First-principles data

hybrid DFT (HSE06) run on interstitial H near the interface of HfO2 on Ga-terminated GaAs(001), 2.5 Å into the GaAs from interface 2, the lower cation-terminated (001) face of GaAs against HfO2, bonded to 1 As at charge +1, bonded to 1 Ga at charge -1 (remark: one site in one model) finished: integrated spin density in charge state -1 = 0.00 Bohr magnetons, shortest interatomic distance from the H atom to a bonded neighbour, Ga, charge state -1 = 1.642 Å, Q(H) from IAO analysis, charge state -1 = -0.18 e
HSE06 on r2SCAN geometries run on amorphous InGaZnO₄ generated with a cooling rate of 270 K/ps, H atom (neighbours In at 1.88 Å (which has 5 O), Ga at 2.08 Å (3 O), In at 2.32 Å (3 O); nearest O at 2.72 and 2.74 Å) at an O vacancy holding one H (charge 0; as H on metal; the missing O was bonded to 2 In and 1 Ga; nearest metals In at 2.0 Å, In at 2.1 Å, Ga at 2.2 Å, Ga at 3.4 Å and In at 3.5 Å) (remark: not checked against measurements; a learned potential made the glass; the structure isn't a minimum in HSE06; this form is never the stable one in HSE06) finished: isotropic part of the ¹H hyperfine tensor = 173 MHz, smallest-magnitude principal value of the ¹H hyperfine tensor = 166 MHz, intermediate-magnitude principal value of the ¹H hyperfine tensor = 166 MHz, largest-magnitude eigenvalue of the ¹H hyperfine matrix = 187 MHz
ωB97M-V/C-PCM//B3LYP-D4 run on the aqueous reaction Si(CH3)2(OSiH3)(C(CH3)3) + HF → SiF(CH3)2(C(CH3)3) + SiH3(OH), undissociated molecules at 1 mol/L in pure water, no explicit solvent (remark: checked against only a few measurements) finished: G(products) − G(reactants) at 25 °C = -33.5 kJ/mol
one-shot HSE06 on r2SCAN+rVV10 orbitals and geometries run on unsupported 6-cation-layer ZrO₂ (101) slab cleaved from the tetragonal P42/nmc phase, indices referred to a 3.6 × 3.6 × 5.2 Å cell, clean surfaces, 2 Lu substituting for Zr and 1 O vacancy per 45 Å² surface cell, dopants in the top cation layer (remark: the same calculation in r2SCAN+rVV10 missed its lab check; the doped film is only metastable with the dopants in the middle) finished: Lu segregation energy from the middle of the slab, negative values favourable = -0.402 eV per Lu
r2SCAN with HSE06 band edges run on c-boron phosphide, substitutional Er on the B site finished: upper limit of the stable charge-state range = 1 e, lowest charge state that is stable = 0.00 e
PBE0-D3(BJ)/SMD//B3LYP-D4 run on aqueous etch step in which water, assisted by H₃PO₄, cleaves the Si-Si bond of the Si cluster model SiH₂F-SiH₃, associative pathway, 3 additional explicit waters, etchant concentration 1 mol/L (remark: this method missed its lab check; the vibrations don't confirm a saddle) finished: Δ‡G at 25 °C (greatest increase from the reactants or any preceding local minimum) = 101.7 kJ/mol, log10(k_Eyring/s⁻¹) per bond at 25 °C with 1 mol/L etchant = -5.0
PW6B95-D3(BJ)//ωB97X-D3(BJ) run on reactant complex of the gas-phase ligand exchange SiH(N(CH3)2)3 + Zn(C2H5)2 → Si(CH2CH3)(N(CH3)2)3 + ZnH(C2H5), calculated as a singlet (remark: not checked against measurements) finished: H_rel (298 K, separated reactants as zero) = -37.1 kJ/mol
DFT (r2SCAN) run on diamond cubic Si (space group Fd-3m), S on Si's site next to S on Si's site, net spin 1 μB at charge +1 and 0 μB at charge 0 (remark: depends on the cell's size; such energies were too low in their lab check) finished: vertical emission energy for radiative capture of an electron by the defect in charge state +1 = 0.08 eV, vertical excitation energy from the defect level to the CBM, initial charge state 0 = 0.11 eV, vertical transition energy for radiative hole capture, initial charge state 0 = 0.67 eV, E_abs for hole photoemission to the valence band from q = +1 (vertical) = 0.69 eV
rev-vdW-DF2 run on adsorbed Cl atom on the Si-terminated Mo₃Si(110) surface precovered with 11.8 O atoms/nm², 1.35 nm² surface supercell (remark: the surface itself rearranges; the layer has a lower arrangement that the search missed) finished: net atoms-in-molecules (AIM) charge of the adsorbate = -0.73 e, adsorption-induced work function change = -0.02 eV, highest unscaled harmonic adsorbate frequency ω_max = 380 cm-1
hybrid DFT (HSE06) run on beta-Si₃N₄ (space group P6₃/m), Hf_Si-V_N associate, charge 0, spin 1/2, on the N site with 3 Si at a mean 1.73 Å, about Cs symmetry, nucleus: N with 2 Si at 1.71 Å and 1 Hf at 2.07 Å, 2.07 Å from the atom with the most spin finished: ¹⁴N isotropic hyperfine coupling constant = 0.89 MHz, ¹⁴N anisotropic hyperfine constant b (A∥ = a + 2b) = 2.42 MHz, integrated spin magnetization in the atom's Voronoi volume = 0.052 electrons, PAW-sphere s spin population of the atom = 0.001 electrons, p-orbital spin population in the atom's PAW sphere = 0.027 electrons
DFT (r2SCAN) run on cubic AlSb (space group F4̄3m), Sb primary knock-on atom (PKA), E_PKA = 14.3 eV, one run, T = 0 K, 144 atoms, CN = 4 (Al), initial velocity along [0.17 -1 0.01], 48° off the PKA→bonded neighbor vector, impact parameter b = 1.8 Å to Al 4.8 Å ahead (remark: not checked against measurements) finished: stored defect energy after relaxation = 7.14 eV
optB88-vdW//rev-vdW-DF2 run on adsorbed TaBr₅ on the Si-terminated (101̄2) surface of TaSi₂ at a preadsorbed Si coverage of 11.8 atoms nm⁻², 1.53 nm² surface supercell (remark: the same calculation in rev-vdW-DF2 missed its lab check on clean surfaces) finished: adsorption energy, with more negative values meaning stronger binding = -1.51 eV
r2SCAN on HSE06 geometries run on alpha-GaN, Fe_Ga-Sc_Ga associate, 0 charge state, S = 5/2, symmetry close to C1 finished: total spin-up minus spin-down population of the Fe atoms = 3.97 electrons, total spin-up minus spin-down population of the Ga atoms = 0.12 electrons, total spin-up minus spin-down population of the N atoms = 0.88 electrons, total spin-up minus spin-down population of the Sc atoms = 0.03 electrons
RPBE+D4 run on Ag diffusion along the coincidence interface of Cu(111) with two sheets of graphene, cell matching 12:13, misorientation 16.1°, strain on graphene -1.5%/-1.5% (remark: the same calculation in r2SCAN missed its lab check; an idealized interface) finished: Q ∥ [1̄01] (incl. any defect formation) = 1.82 eV, Q ∥ [12̄1] (incl. any defect formation) = 1.82 eV
r2SCAN+rVV10 run on clean Ir(111), gain peak (mostly the C-H stretch of CH bonded to two C and Pt) in the infrared difference spectrum (after less before, reacting groups only, field normal to the surface, 20 cm-1 line width) of the step Pt(MeCp)Me3 → Pt(MeCp)Me2* + Me*, 1.0 nm² supercell (remark: not checked against measurements; other bonds also changed, which the equation doesn't show; the product may have lower forms) finished: IR intensity gain per cell, expressed as a single line of equal peak height = 1.2 km/mol
DFT (PBEsol) run on clean Ru(0001), band of the in-plane vibration of H bonded to three Ru (the higher in wavenumber of 2 such; one mode per cell) at the reacting site before the step C5H5* + H* → CpH (earlier: CpH dissociates at a bond to H), 1.0 nm² supercell (remark: such values missed their lab check in r2SCAN+rVV10) finished: harmonic vibrational frequency = 936 cm-1
r2SCAN ΔSCF on HSE06 geometries run on Si₃N₄/Al₀.₂₅Ga₀.₇₅N system (polar Al₀.₂₅Ga₀.₇₅N orientations), N atom (bonded to 4 Si at 1.75 to 1.93 Å; 2.1 Å from the defect's centre; 4.2 Å into the amorphous Si3N4 from the interface at the N face (000-1) of Al0.25Ga0.75N) at an N vacancy (charge +1; 4.0 Å into the amorphous Si3N4 from the interface at the N face (000-1) of Al0.25Ga0.75N) in a stack (remark: atoms' shifts narrowly missed their lab check; one small model of the interface; includes this model's interface dipole) finished: N 1s core-level shift relative to the mean binding energy inside defect-free Al₀.₂₅Ga₀.₇₅N = 1.74 eV
r2SCAN on HSE06 geometries run on zinc-blende SiGe (space group F-43m), Re on Si's site, an ordered alloy, charge 0, spin 1/2, about D2d symmetry, nucleus: Ge with 4 Si at 2.40 Å, 6.05 Å from the atom with the most spin, mean of 4 alike (remark: the isotropic part lacks core polarization) finished: a_iso(⁷³Ge) = 0.75 MHz, ⁷³Ge dipolar hyperfine constant T (A∥ = a_iso + 2T) = 0.16 MHz
DFT (PBEsol) run on polar orthorhombic Hf₀.₅Zr₀.₅O₂ (space group 29) with cation-site Al at 6.25% and compensating O vacancies on 1.56% of the O sublattice, (001) thin film, in-plane biaxial strain +1%, one Hf₁₅Zr₁₅Al₂O₆₃ quasirandom supercell, homogeneous ferroelectric switching with the path passing through the tetragonal polymorph (remark: not checked against measurements; the tetragonal structure is distorted) finished: ferroelectric switching barrier = 39.6 meV per formula unit, energy of the switched state relative to the initial state, with the dopant sites unchanged = 31.0 meV per formula unit, ½ΔP on switching, c-axis component = 41.0 μC cm⁻²
PW6B95-D3(BJ)//ωB97X-D3(BJ) run on gas-phase protolysis MoHCp(CO)3 + N2H4 → MoH(NH2NH)(CO)3 + CpH (remark: the same calculation in ωB97M-V missed its lab check on activation energies; the saddle lies below the separated products) finished: singlet TS enthalpy relative to isolated reactants (T = 298 K) = 134.8 kJ/mol
B3LYP-D4/C-PCM with no outer waters run on [SbOF₄(OH)]²⁻ anion in water, singlet octahedral complex finished: internuclear distance between the most positively charged H and the O bonded to it = 0.971 Å, zero-point vibrational energy = 60.4 kJ/mol, coordination number of the Sb center = 6
r2SCAN+rVV10 run on GaN in the flat-layer P6_3/mmc-type hexagonal structure (planarity imposed), with Mg on 16.7% and Ti on 16.7% of cation sites, on a wurtzite-phase (0001) template at 0% epitaxial strain, single quasirandom Ga₃₂Mg₈Ti₈N₄₈ supercell (remark: not checked against measurements) finished: relative energy with respect to the wurtzite film = 373.1 meV per formula unit
rev-vdW-DF2 run on reaction HCl* → Cl* + H* on Ru/Si-terminated CsCl-type RuSi(110) precovered with 8.2 Cl per nm², 0.97 nm² surface supercell (remark: not checked against measurements; the surface itself rearranges; the layer rearranges into a higher form than its reference, and a lower one may exist; the layer rearranges into a lower form than its reference; the layer has a lower arrangement that the search missed; the search may have missed a lower arrangement of the layer) finished: ΔE_rxn (species adsorbed separately) = 0.27 eV
LAK on r2SCAN geometries run on amorphous indium-zinc oxide (2:1 In:Zn), In atom (bonded to 6 O; 3.62 Å from the defect) at interstitial H (charge -1; as H on metal; nearest metals In at 1.8 Å, In at 2.0 Å, Zn at 2.9 Å, Zn at 3.1 Å and In at 3.4 Å) (remark: such values missed their lab check, which had only other elements; a learned potential made the glass; usually not the lowest form at this charge) finished: C_Q(¹¹⁵In) = -191 MHz
r2SCAN with a full core hole run on amorphous Ga-Zn oxide (Ga:Zn = 2:1), O atom (neighbours Ga at 1.89 Å (which has 4 O), Ga at 1.91 Å (4 O), Zn at 2.11 Å (4 O), Zn at 2.20 Å (4 O)), defect-free, quenched sample 2, 1 eV broadening, energy scale calibrated to ZnO's measured peak (remark: not checked against measurements; a learned potential made the glass) finished: absolute height of the 1st of 2 peaks in the oxygen K-edge absorption spectrum = 1.53 Mb, cross section at the 2nd of 2 maxima in the O K-edge NEXAFS = 0.84 Mb
r2SCAN+rVV10+SOC run on an adatom of I on free-standing monolayer 2H-MoSe2 (remark: such values missed their lab check) finished: (+1/0) level relative to the valence band maximum = -0.22 eV, (+1/0) level's depth below the conduction band minimum = 1.68 eV, (+1/0) transition level referenced to vacuum = -5.70 eV, (0/-1) level relative to the valence band maximum = 0.91 eV, (0/-1) level's depth below the conduction band minimum = 0.55 eV, (0/-1) transition level referenced to vacuum = -4.57 eV
harmonic transition-state theory on r2SCAN+rVV10//rev-vdW-DF2 run on Ni(CH₂CHCH₂)₂* → Ni(CH₂CHCH₂)(CH₂CHCH)* + H* elementary reaction on Si-terminated NiSi₂ ((111) facet) with an H precoverage of 7.8 per nm², 1.15 nm² surface supercell (remark: the same calculation in rev-vdW-DF2 missed its lab check on clean surfaces' barriers; the layer rearranges into a higher form than its reference, and a lower one may exist; the barrier may be too high, as the path starts above the reactants' lowest state; may be too fast, as any rise to the separated fragments isn't counted) finished: log10 of the forward rate coefficient in s⁻¹ at 200 °C = -3.8, log10 of the forward rate coefficient in s⁻¹ at 300 °C = -0.9, log10 of the forward rate coefficient in s⁻¹ at 400 °C = 1.1
DFT (r2SCAN) run on cubic Ga₃AlP₄ (space group P4̄3m), point defect Sb_Ga, alloy with an ordered atomic arrangement finished: N_unpaired (q = +2) = 0.0, N_unpaired (q = +1) = 1, N_unpaired (q = 0) = 0.0, m_loc(Sb), q = +1, PAW-sphere projection = 0.09 Bohr magnetons
RPBE//rev-vdW-DF2 run on HCOOH* → HCOO* + H* on Mo(110) precovered with 2.9 (CH₃)₃CN/nm², 1.75 nm² surface supercell (remark: any barrier to entering the layer is left out) finished: apparent activation energy relative to the gas-phase reactant = 0.54 eV
DFT (r2SCAN) run on amorphous In-Ga-Zn oxide (In:Ga:Zn = 4:1:1), Zn atom (bonded to 4 O at 1.86 to 2.04 Å), defect-free, quenched sample 6 (remark: such values missed their lab check; a learned potential made the glass) finished: zinc-67 quadrupolar coupling C_Q = -26.0 MHz, electric field gradient asymmetry parameter = 0.38
r2SCAN ΔSCF run on 2H-MoS2 (space group P63/mmc), Se on S's site next to Ti on Mo's site, 2H polytype, at the measured lattice, charge -2, atom: Se with 1 Ti at 2.52 Å, 2 Mo at 2.52 Å and 7 S at 3.18 to 3.22 Å, part of the defect (remark: such values missed their lab check, which had only other elements) finished: Se 3d core-level binding energy shift relative to substitutional Se on the S site in charge state 0 = -1.27 eV, Se 3d initial-state CLS vs. Se_S (q = 0) = -1.28 eV, final-state component of the Se 3d CLS (vs. Se_S with q = 0) = 0.01 eV
DFT (PBEsol) run on B diffusion along the coincidence interface of Mo(001) with TiN(001), commensurate 8:9 interface supercell, rotated 45°, TiN strained -0.7%/-0.7% (remark: the same calculation in r2SCAN missed its lab check; an idealized interface) finished: Q ∥ [010] (incl. any defect formation) = 1.58 eV, Q ∥ [1̄00] (incl. any defect formation) = 1.58 eV, activation energy difference relative to bulk diffusion, along the easiest direction = 0.34 eV, Q_gb,min − Q_bulk + E_seg = -2.56 eV